First-principles data

antipolar orthorhombic (Pbca) Hf0.25Zr0.75O2 with Si on 6.25% of the cation sites, stress-free, one quasi-random Zr23Hf7Si2O64 cell by r²SCAN+rVV10 => effective coordination number of Si 4.6, mean bond length of Si 1.761 Å, effective coordination number of Zr 6.7, mean bond length of Zr 2.143 Å, effective coordination number of Hf 6.8, mean bond length of Hf 2.135 Å